Simulation summary

We ran DFT-PBEsol on a neutral missing manganese atom in Be-Mn-Co compound Be₂MnCo (space group No. 225) (32-atom supercell, referenced to the pure elements) and found that its defect formation energy is 1.45 eV. We ran WC on neutral interstitial oxygen in SnSi₂Ge₃ (space group No. 156) (24-atom supercell, referenced to the pure elements) (remark: doubtful: it includes the strain energy of another functional's geometry) and found that its defect formation energy is -2.05 eV. When a neutral missing oxygen atom (site 2 of 4) in tungsten ruthenium oxide (WRu₃O₈) (space group No. 47) (24-atom supercell, referenced to the pure elements) is calculated with DFT-PBEsol (remark: doubtful: the cells may differ in a second way, such as a distortion that only some of them made, so their differences needn't come from the stated change), the defect formation energy is 3.70 eV. When a neutral ruthenium antisite on the lutetium site in lutetium ruthenium silicide (LuRu₂Si₂) (space group No. 139) (25-atom supercell, referenced to the pure elements) is calculated with DFT-PBEsol (remark: doubtful: it includes the strain energy of another functional's geometry), the defect formation energy is 4.49 eV. When a neutral C interstitial in LaY (space group R3m) (24-atom cell, Y-rich) is calculated with r2SCAN+D3(BJ), the defect formation energy is -0.73 eV. We ran PET-OMAD-S (machine-learned potential) on a neutral missing molybdenum atom (site 2 of 2) in molybdenum mononitride (space group No. 194) (Mo-rich environment, 32 atoms per supercell) and found that its defect formation energy is 0.26 eV. When a neutral selenium antisite on the platinum site in a sheet of SnPtTeSSe₂ (36-atom supercell, referenced to the pure elements) is calculated with DFT (r2SCAN) (remark: doubtful: it includes the strain energy of another functional's geometry), the defect formation energy is 2.07 eV. We ran DFT (r2SCAN) on a neutral aluminum antisite on the yttrium site in yttrium scandium aluminum nitride (YScAlN₃) (space group No. 156) (24-atom supercell, referenced to the pure elements) (remark: doubtful: it includes the strain energy of another functional's geometry) and found that its defect formation energy is 1.60 eV. When neutral interstitial lithium in ordered In₀.₄Ga₀.₆N (space group No. 160) (30-atom supercell, referenced to the pure elements) is calculated with r2SCAN+rVV10, the defect formation energy is 0.55 eV. When a neutral missing nickel atom in O1-nickel(IV) oxide (Ni-rich environment, 27 atoms per supercell) is calculated with PBE+D3(BJ), the defect formation energy is 6.49 eV. When a neutral missing chlorine atom in hexagonal caesium magnesium chloride (space group No. 194) (30-atom supercell, referenced to the pure elements) is calculated with DFT-PBE, the defect formation energy is 4.26 eV. When a neutral missing oxygen atom (next to 1 Ti) in tetragonal lead titanium oxide (space group No. 99) (30-atom supercell, referenced to the pure elements) is calculated with PW91 (remark: doubtful: it includes the strain energy of another functional's geometry), the defect formation energy is 4.85 eV. When a neutral tungsten antisite on the niobium site (site 1 of 2) in Nb₂W₂SSe₇ (space group No. 156) (48-atom supercell, referenced to the pure elements) is calculated with DFT (LDA) (remark: doubtful: it includes the strain energy of another functional's geometry), the defect formation energy is 0.74 eV. We ran PBE+D3(BJ) on a neutral missing sulfur atom in NbMoS₂Se₂ (space group No. 187) (24-atom supercell, referenced to the pure elements) and found that its defect formation energy is 2.90 eV. We ran DFT-PBE on a neutral missing sulfur atom (next to 1 Cd and 3 Zn) in ordered Cd₀.₅Zn₀.₅S (space group No. 160) (28-atom supercell, referenced to the pure elements) (remark: doubtful: it includes the strain energy of another functional's geometry) and found that its defect formation energy is 2.94 eV. We ran r2SCAN+SOC on a neutral silicon antisite on the iridium site (site 2 of 2) in zirconium tantalum iridium silicide (ZrTaIr₂Si₂) (space group No. 31) (24-atom supercell, referenced to the pure elements) (remark: doubtful: it includes the strain energy of another functional's geometry) and found that its defect formation energy is 2.26 eV.